Computed values

| compound | space group | system | theory | remark | result |
|---|---|---|---|---|---|
| Hf on Si's site near the interface of pseudomorphic Si0.75Ge0.25 on Si(001) | - | 2.0 Å into the Si from interface 1, at a site bonded to 4 Si, Fermi level at the VBM of Si0.75Ge0.25, against hcp Hf and Si | HSE06 | one site in one model; a hybrid's energy for a metal is a doubtful reference; not checked against measurements | defect formation energy E_f for q = 0 2.50 eV |
| HfO2:(Mg,Ta) in the polar Pca2₁ phase, on 3.12% and 6.25% of cation sites respectively | - | cell relaxed to zero stress, single Hf29Ta2MgO64 SQS, all units switched together through Pbcm, oxygen penetrating the cation planes | r²SCAN | not checked against measurements | polarization switching barrier 176.3 meV per formula unit; ΔE(reversed − initial), same dopant site occupancy -1.4 meV per formula unit; half the switched polarization along c 70.1 μC cm⁻² |
| C-type Y2O3 | - | Zn-on-Y substitution, charge +1, spin 1, on the Y site with 6 O at a mean 2.28 Å, about C2 symmetry, nucleus: Y with 6 O at 2.21 to 2.34 Å, 2.34 Å from the atom with the most spin, mean of 2 alike | HSE06 | a lower, rearranged state exists; the isotropic part lacks core polarization | ⁸⁹Y Fermi contact coupling a_iso 2.97 MHz; ⁸⁹Y uniaxial hyperfine constant (A∥ − a_iso)/2 -0.06 MHz |
| W | Im-3m | randomly placed F atoms on W sites, defect-to-lattice-site ratio 3.0:100 | PBEsol | many defects may have changed form on relaxing | atomic RMSD from ideal lattice sites 0.18 Å; greatest principal strain in any simulation cell with respect to the perfect crystal of equal volume, uncertain by ≤2 points 0.1 % |
| aqueous-phase reaction between Si(NH2)3(SiH3) and H2O2 forming Si(NH2)3(OSiH3) and H2O | - | in pure water, 1 M undissociated molecules, continuum solvation only | ωB97M-V/C-PCM//B3LYP-D4 | checked against only a few measurements | Gibbs free energy of reaction at 25 °C -548.9 kJ mol⁻¹ |
| O dangling bond (backed by two Al) near the interface of amorphous Al2O3 on monolayer MoS2 | - | 1.3 Å from interface 1 on the amorphous Al2O3 side | HISS | one site in one model; a metastable level in HSE06; the defect moves or rebonds away from this site; the same calculation in HSE06 missed its lab check | energy separation from the monolayer MoS2 VBM up to the (0/-1) transition level 0.53 eV |
| an extra Ir atom in organosilicate glass (SiCOH) with CH2 as a quarter of its bridges | - | charge -1, Fermi level at mid-gap, mean over cells' lowest sites | r²SCAN | not checked against measurements; the glass is a bond-switching model | solution energy relative to bulk Ir 4.06 eV; formation energy with μ_Ir set to the energy of an isolated Ir atom -3.04 eV |
| InGaZnO4 (amorphous, quench rate = 3 K/ps) | - | In atom (neighbours O at 2.04, 2.14, 2.28, 2.41 and 2.58 Å; H at 1.78 Å; nearest metal In at 3.14 Å; 1.78 Å from the defect) at an O vacancy with one H 3.6 Å away (charge -1; as H on metal; the missing O was bonded to 2 In and 1 Zn; the metals nearest to the vacant site are Zn at 1.4 Å, Ga at 1.5 Å, In at 2.4 Å, Zn at 2.9 Å and Zn at 3.5 Å) | r²SCAN ΔSCF | not checked against measurements; a learned potential made the glass; metals trap two of the electrons, and in HSE06 such forms are almost never as stable as charge +1; without the cell's charged background, about 0.2 eV higher per unit of positive charge | In 3d chemical shift in binding energy, referenced to the average of all In sites in the defect-free film 0.22 eV |
| vacancy on the Ga site near the interface of Al2O3 and As-terminated In0.5Ga0.5As (001) | - | 2.4 Å into In0.5Ga0.5As from interface 2, lower As-terminated (001) In0.5Ga0.5As against Al2O3, site bonded to 4 As | HISS | one site in one model; one charge is only metastable; not converged with the cell's size; the same calculation in HSE06 missed its lab check | energy of the -2/-3 transition level relative to the valence-band edge of In0.5Ga0.5As 0.99 eV |
| WCl5 adsorbed on Ge(100)-(2×1), with one Cl on each dimer atom | - | coverage 0.78 per nm², intact | HSE06-D3//r²SCAN+rVV10 | not checked against measurements | adsorbate binding energy Eb (more negative = stronger binding) -0.53 eV |
| Sn on Ru's site in amorphous Ru80P20 | - | mean over sites | r²SCAN | this method missed its lab check; a learned potential made the glass; some hops end in hardly any well; only 2 sites gave a value; sites were chosen for an easy hop of the host's atom | Ea(vacancy hop) − Ea(Ru self-hop), from barrier difference minus vacancy binding -0.65 eV |
| cubic diamond (C) | - | complex of Mg on a lattice site and the vacancy, total magnetic moment 0 μB for q = 0 and 1 μB for q = -1, metastable configuration at q = -1 | HISS | may be a broken-symmetry spin state; this method missed its lab check | (0/-) charge transition level above the VBM 2.74 eV; (0/-) charge transition level below the CBM 3.28 eV |
| β-Si3N4 | P6_3/m | Re-on-Si substitution, charge +2, spin 1/2, about Cs symmetry, nucleus: N with 2 Si at 1.79 Å and 1 Re at 1.87 Å, 1.87 Å from the atom with the most spin | r²SCAN on HSE06 geometries | - | ¹⁴N nuclear quadrupole coupling constant -1.56 MHz; Voronoi atomic spin population ρ 0.162 electrons |
| a-In-Zn-O (cation ratio In:Zn = 1:2) | - | Zn atom (bonded to 4 O; 3.43 Å from the defect) at interstitial H (charge +1; as a hydroxyl; nearest metals Zn at 2.2 Å, In at 2.5 Å, In at 2.7 Å, Zn at 2.8 Å and Zn at 2.9 Å) | HSE06 on r²SCAN geometries | such values missed their lab check; a learned potential made the glass | C_Q(⁶⁷Zn) -14.2 MHz |
| 4H-SiC | - | interstitial Mo atom, 4H polytype, charge +2, spin 1, about Cs symmetry, nucleus: Si with 4 C at 1.86 to 1.88 Å, 3.97 Å from the atom with the most spin | DD-PBE0 on HSE06 geometries | the ground state is unsure | Voronoi atomic spin population ρ 0.010 electrons |
| an Al vacancy near the interface of SiO2 on the polar faces of Al0.25Ga0.75N | - | 5.8 Å into the Al0.25Ga0.75N from interface 1, the metal face, (0001), of Al0.25Ga0.75N against SiO2, at a site bonded to 4 N | HSE06 | one site in one model; a metastable level; the defect moves or rebonds away from this site; not converged with the cell's size; a broken-symmetry spin state; this method missed its lab check; includes rebonding | vertical charge transition level above the Al0.25Ga0.75N VBM (charge +2 → +1) 2.94 eV; structural relaxation energy after vertical charging, q = +2 to q = +1 1.50 eV; total mass-weighted displacement, +2/+1 11.8 amu^½ Å |
| reactant complex of the gas-phase abstraction Ti(CH3CH(CH3)O)4 + H → Ti(CH3CH(CH3)O)3(CH3C(CH3)O) + H2 | - | multiplicity: doublet | PBE0-D3(BJ)//ωB97X-D3(BJ) | not checked against measurements | enthalpy change from the free reactants at 298 K -1.9 kJ mol⁻¹ |
| a-In-Ga-O (cation ratio In:Ga = 1:2) | - | O atom (bonded to 4 Ga; to 3 Ga without the defect; 2.31 Å from the defect) at interstitial H (charge -1; as H on metal; nearest metals Ga at 1.5 Å, Ga at 1.9 Å, Ga at 2.8 Å, In at 3.0 Å and Ga at 3.1 Å) | r²SCAN | such values missed their lab check; a learned potential made the glass; usually not the lowest form at this charge | ¹⁷O QCC (C_Q) 4.24 MHz; η (EFG) 0.66 |
| amorphous In-Ga-Zn oxide (In:Ga:Zn = 2:3:1) | - | Ga atom (bonded to 5 O; 2.58 Å from the defect) at interstitial H (charge +1; as a hydroxyl; nearest metals Ga at 2.6 Å, Ga at 2.6 Å, In at 2.7 Å, Zn at 2.8 Å and Ga at 2.8 Å) | HSE06 on r²SCAN geometries | such values missed their lab check; a learned potential made the glass; includes a lasting rearrangement of the glass; the sign means little, as η is near 1 | ⁷¹Ga quadrupole coupling constant (C_Q) -23.2 MHz |
| the reaction CCHC* → CHC* + C* on Ir(211) precovered with 5.5 O per nm² | - | 1.09 nm² cell | r²SCAN+rVV10//rev-vdW-DF2 | the same calculation in rev-vdW-DF2 missed its lab check on clean surfaces' barriers | barrier height from the adsorbed reactant to the transition state 1.43 eV; Ea,rev (from separately adsorbed products) 2.14 eV; ETS(covered) − ETS(clean), both relative to the gas phase 0.92 eV |
| Bi3SbTe6 | R-3m | Sn-on-Te substitution, chemically ordered alloy, 6c position with a first shell of 3 Bi at a mean radius of 3.07 Å | DD-RSH-CAM | a further charge may be stable; this method missed its lab check | lowest stable charge state -2 e |
| W2C | P-31m | vacancy-mediated Na diffusion, substitutional on the W site, paired with V_W | r²SCAN | - | Bader charge on Na at the saddle point 0.78 e; Na magnetic moment at the saddle point 0 μB; defect relaxation volume in the saddle-point configuration -4.0 Å^3; d_min(Na-C) at the TS 2.20 Å; d_min(Na-W) at the TS 2.85 Å |
| MeOH adsorbed on fluorinated MgO(111), with 13.1 bridging F per nm² | - | coverage 1.09 per nm², intact | rev-vdW-DF2//r²SCAN+rVV10 | not checked against measurements | adsorbate binding energy Eb (more negative = stronger binding) -0.16 eV |
| bare Rh(111) | - | band of the C-C stretch of CH bonded to two C and Rh (mixed with the bend of CH bonded to two C and Rh; the highest in wavenumber of 3 such; 2 modes per cell) at the reacting site after the step RuCp2 → Ru(C5H5)* + C5H5*, 1.0 nm² cell | rev-vdW-DF2 | not checked against measurements; the product may have lower forms | IR intensity per cell with the field normal to the surface 0.0 km/mol |
| Sb substituting for Si at the coincidence interface of B20 CoSi(001) with N-terminated TiN(111) | - | substituting for Si 1.8 Å from the interface plane, one solute atom per 1.15 nm², matched at 6:15 surface cells, rotated by 0°, TiN strained by 1.5% and -2.4% | r²SCAN | not checked against measurements; an idealized interface, with no sites tried inside the TiN; r2SCAN probably overstates its magnetism; may not be fully relaxed; the host has moments that may be an artifact; the interface was relaxed in a higher electronic state | ΔE_seg from a substitutional site in bulk CoSi (negative = attractive) -0.88 eV |
| amorphous In-Ga-Zn oxide (In:Ga:Zn = 2:1:3) | - | O atom (bonded to 1 In, 1 Ga and 1 Zn; 3.02 Å from the defect) at interstitial H (charge +1; as a hydroxyl; nearest metals Zn at 2.4 Å, In at 2.5 Å, Zn at 2.7 Å, In at 2.7 Å and Ga at 3.0 Å) | r²SCAN | such values missed their lab check; a learned potential made the glass; includes a lasting rearrangement of the glass | ¹⁷O QCC (C_Q) 5.06 MHz; η (EFG) 0.32 |
| In-Ga-Zn oxide (amorphous, 1:4:1 metal atomic ratio) | - | O atom (bonded to 2 In and 2 Ga; 2.76 Å from the defect) at an O vacancy holding one H (charge +1; as H on metal; the missing O was bonded to 1 In and 3 Ga; nearest metals Ga at 1.9 Å, Ga at 2.1 Å, Ga at 2.5 Å, In at 2.5 Å and Ga at 3.2 Å) | HSE06 on r²SCAN geometries | such values missed their lab check; a learned potential made the glass | ¹⁷O QCC (C_Q) 3.67 MHz |
| zircon-type ZrSiO4 | - | Rh-on-Zr substitution | r²SCAN | the spin is unsure | N_unpaired (q = +2) 3; N_unpaired (q = +1) 2; N_unpaired (q = 0) 1; N_unpaired (q = -1) 0.0; N_unpaired (q = -3) 0.0; N_unpaired (q = -4) 1 |
| Si–Si bond breaking by HF attack on SiH2(SiH3)-SiH3 in water (cluster model for Si) | - | 1 explicit waters beyond the reactants, c(etchant) = 1 mol/L, associative | ωB97M-V/C-PCM//B3LYP-D4 | this method missed its lab check; the change with temperature is unreliable | decadic logarithm of the Eyring–Polanyi rate per bond in s⁻¹ at 80 °C with etchant at 1 mol dm⁻³ -14.3 |
| interfacial Si at coincident Ir(111)/TiN(001) | - | one solute per 1.02 nm² of interface, lattice-matched at 16:11 surface cells with a 4.3° twist, mismatch strain of 3.6% and 0.3% taken up by TiN | r²SCAN | this method missed its lab check; an idealized interface, with no sites tried inside the TiN | Rice-Wang strengthening energy per solute atom (positive = strengthening, negative = embrittling), solute remaining on the Ir surface -0.41 eV; change in the Griffith work of interfacial separation due to the solute (solute on the Ir fracture surface) -0.06 J m-2 |
| amorphous In-Zn oxide (In:Zn = 1:5) | - | O atom (neighbours Zn at 1.97 Å (which has 4 O), Zn at 2.05 Å (4 O), Zn at 2.07 Å (4 O), In at 2.18 Å (3 O); 2.74 Å from the defect) at an O vacancy with one H 2.7 Å away (charge 0; as H on metal; the missing O was bonded to 1 In and 2 Zn; the metals nearest to the vacant site are In at 1.7 Å, Zn at 2.2 Å, Zn at 2.5 Å, Zn at 2.6 Å and Zn at 3.1 Å) | LAK on r²SCAN geometries | a learned potential made the glass; this form is never the stable one in HSE06 | s-orbital spin population in the atom's PAW sphere 0.004 electrons; p-orbital spin population in the atom's PAW sphere 0.072 electrons |
| CoSi2 | Fm-3m | randomly placed Zn atoms on Co sites, c = 2.9/100 per lattice site, or 9% relative to Co sites only, static ions, directional average | r²SCAN + Kubo-Greenwood on PBEsol geometries | the extrapolation to zero broadening is over 20% unsure | residual electrical resistivity 7.8 μΩ·cm; specific residual resistivity of the defects ρ0/c 2.7 μΩ cm per % of sites |